Computed values

[PBE] Ti2TaVGe2Si6 [No. 5] (remark: doubtful: it includes the strain energy of another functional's geometry): formation enthalpy = -0.43 eV/atom
[optB86b-vdW] Bi3SbTe6, point defect Sn(Bi) (site 2 of 3) in a sheet, 1 of 6 replaced (remark: doubtful): WF = 5.12 eV
[PBEsol] B1 potassium chloride, (110) slab, film thickness 11.0 Å: valence band maximum below the vacuum level = 5.80 eV; vs experimental value: KCl (Fm-3m): ionisation energy = 8.72 eV (photoelectric threshold)
[PBE] SnGeSeTe [R3m], (11-20) surface, 19.1 Å film: E_surf = 0.26 J/m²
[LDA] ordered Sn0.5Si0.5C [No. 186], point defect Si(i)⁰, pure-element reservoirs, 32-atom supercell (remark: doubtful: it includes the strain energy of another functional's geometry): formation energy = 5.81 eV
[PBEsol] GaAl3O6 [R3], neutral O vacancy (site 1 of 2), 40-atom cell, from the pure elements (remark: doubtful: it includes the strain energy of another functional's geometry): formation energy = 5.61 eV
[r²SCAN] HfSeTe [No. 156] (remark: doubtful: it includes the strain energy of another functional's geometry): formation enthalpy = -1.25 eV/atom
[LAK] NbWCSi [No. 25], point defect As(Si), 1 of 8 replaced: DOS near EF (about ±0.4 eV) = 0.389 states/eV per atom